Computed values

r2SCAN predicts that sulvanite Cu3NbSe4 (P-43m) has a lattice contribution to the thermal conductivity along a at 300 K (Boltzmann transport, r2SCAN functional) of 5.63 W/m·K, a lattice thermal cond. κ$_{latt}$ ∥ b (T = 300 K, r2SCAN, Boltzmann eq.) of 5.63 W/m·K, a κ$_{L}$,c(300 K) from DFT (r2SCAN) + phonon BTE of 5.63 W/m·K, a cutoff MFP giving half of the total lattice thermal conductivity at 300 K by the BTE with the r2SCAN meta-GGA of 91.5 nm, a mean κ$_{lat}$ at 300 K with no phonon–isotope scattering (r2SCAN phonon BTE) of 5.72 W/m·K and a four-phonon (4ph) share of scattering among the phonons responsible for heat transport at 300 K from the Peierls–Boltzmann equation in r2SCAN of 11.3 %.

r2SCAN predicts that Sr2PtGe2 (Immm) has a density of 6.84 g/cm^3, a cohesive energy of the solid of 4.19 eV/atom and a N(E$_{F}$) of 0.643 per eV per atom.